First-principles data

single Zn atom adsorbed on a two-monolayer pseudomorphic Zn film on Cu(100) by r²SCAN+rVV10 (remark: probably depends on the cell's size; the added element's arrangement is assumed) -> distance to the nearest Zn atom (at the easiest hop's saddle) 2.42 Å, height above the clean surface's outermost atom (at the easiest hop's saddle) 1.25 Å, Bader charge (at the easiest hop's saddle) 0.02 e, magnitude of its Hirshfeld spin moment (at the easiest hop's saddle) 0.00 μB